## Nb2W3 (space group I4/mmm), (103) surface
r2SCAN results
surface energy γ: 3.4 J m⁻²

## Zr9SnO20 (space group C2/m)
the study of doping limits (r2SCAN, against HSE06's band edges) results
lowest Fermi level attainable by p-type doping, referenced to the VBM: 1.15 eV

## Y3Cu9Al2 (space group Immm)
r2SCAN+rVV10 results
formation energy per atom: -0.3 eV atom⁻¹

## antiperovskite CMgNi3 (110)
r2SCAN results
surface energy γ: 2.1 J m⁻²

## hafnon (HfO4Si), (100) facet, against: Si
HSE06, as a correction to r2SCAN+rVV10 results
ionisation potential at the HSE06 level: 9.12 eV
electron affinity (EA) from the HSE06 hybrid functional: 1.84 eV

## Tl3ZnCl5 (thallium zinc chloride) (space group No. 140), (112) facet
r2SCAN results
surface energy γ: 0.2 J m⁻²

## Ba15CdF24O4 (space group No. 8)
PBE0 results
cell volume per atom: 21 Å³/atom

## Li2RuO3 (lithium ruthenium oxide) (space group No. 12)
r2SCAN results
D_calc: 5.18 g/cm^3
energy relative to competing phases: -7 meV/atom
cohesive energy Ec: 4.71 eV atom⁻¹
D(EF): 0.02 per eV per atom

## HgNa2SiTe4 (space group No. 5)
HSE06 results
theoretical lowest direct bandgap: 2.12 eV
theoretical energy gap including spin-orbit interaction: 1.92 eV

## CFNSSn (space group No. 62)
HSE06 results
theoretical band-gap energy: 3.6 eV

## ordered In0.25Al0.75Sb (space group No. 215)
r2SCAN results
cell volume per atom: 31 Å³/atom

## AsGe38I8Sb7 (space group No. 146)
HSEsol results
total magnetic moment per atom: 0.0 Bohr magnetons per atom

## Si2ON2 (space group Cmc21), F on N's site
the study of a defect (r2SCAN, against HSE06's band edges) results
E_f(defect) at EF = (EV + EC)/2 for the most favorable chemical potentials: 3.83 eV

## BaO13S4 (space group No. 15)
PBE0 results
cell volume per atom: 15 Å³/atom

## Ag2Ga2SeS3 (space group C2), Be on Ga's site
r2SCAN, against HSE06's band edges results
donor ionisation energy (EC − ED): 1.95 eV
acceptor level position above Ev: 0.08 eV
deepest defect energy level (above the VBM or below the CBM, whichever is closer): 0.08 eV

## Nb2Zn17 intermetallic (space group No. 166)
r2SCAN results
cell volume per atom: 14 Å³/atom

## ZrB (zirconium boride) (space group No. 166)
PBEsol results
bulk modulus: 160 GPa

## Ho2S2Te (space group No. 71)
HSE06 results
remark: 4f levels left out
theoretical lowest direct bandgap: 2.91 eV
theoretical energy gap including spin-orbit interaction: 2.41 eV

## HfNbB3 (hafnium niobium boride) (space group No. 63)
r2SCAN results
D_calc: 9.61 g/cm^3
energy relative to competing phases: 13 meV/atom
cohesive energy Ec: 7.25 eV atom⁻¹
D(EF): 0.14 per eV per atom

## InSe3Si (space group No. 162)
HSE06+D3 results
cell volume per atom: 24 Å³/atom

## Fe3NiN (iron nickel nitride) (space group No. 221), (100) facet
RPBE results
Ead of O using RPBE: -0.782 eV

## PbSn3O5 (lead tin oxide) (space group No. 4), (101) facet
r2SCAN results
surface energy γ: 0.0 J m⁻²

## Ag2S2Se2SnZn (space group No. 1)
the study of doping limits (r2SCAN+rVV10, against HSE06's band edges) results
n-type doping limit below the conduction band minimum: 0.229 eV
lowest Fermi level attainable by p-type doping, referenced to the VBM: 0.13 eV

## In7Ga24BN32 (space group P-43m)
r2SCANh results
total magnetic moment per atom: 0.0 Bohr magnetons per atom

## Cs4Ge3I10 (space group I4/mmm), neutral Ge vacancy, Ge-rich
r2SCAN+rVV10 results
defect formation energy: 0.4 eV

## GaAl3Sb4 (space group I-42m)
r2SCAN+rVV10 results
D_calc: 4.56 g/cm^3
energy relative to competing phases: 2 meV/atom
cohesive energy Ec: 3.41 eV atom⁻¹

## Ga2O7Si2 (space group No. 14)
r2SCAN results
depth of the hole polaron level: 2.64 eV
EST(h⁺): 1.10 eV
O-site self-trapped hole (STH) level above the valence band edge: 2.64 eV

## Ca2Co3O8 (calcium cobalt oxide) (space group No. 12)
PBEsol results
theoretical lowest direct bandgap: 0.21 eV

## BaCuSn3 intermetallic (space group No. 107)
r2SCAN+rVV10 results
formation energy per atom: -0.5 eV atom⁻¹

## Fe3Pd4 intermetallic (space group No. 139)
r2SCAN results
D_calc: 10.05 g/cm^3
energy relative to competing phases: 10 meV/atom
cohesive energy Ec: 4.47 eV atom⁻¹
D(EF): 0.62 per eV per atom

## Fe7Al3 intermetallic (space group No. 166)
r2SCAN results
max. atomic moment: 2.69 Bohr magnetons
Js: 1.63 T
absolute value of the spin polarization at EF: 65 %
energy gain of the FM state over the most stable alternative spin configuration: 24 meV per magnetic atom

## Cu2GaS3 (copper gallium sulfide) (space group No. 9)
r2SCAN results
theoretical band-gap energy: 0.0 eV